V_O near the SiO2/polar-face 4H-SiC interface (model 3), 3.8 Å into the amorphous SiO2 from interface 1, the Si face, (0001), of 4H-SiC against SiO2, at a site bonded to 2 Si
functional: HISS
remark: one site in one model; includes a wider rearrangement of the stack; the carrier is trapped on other atoms nearby; its rebonding leaves an atom further out short of a bond; not converged with the cell's size; the same calculation in HSE06 missed its lab check
effective correlation energy U for defect charge q = +1: -0.91 eV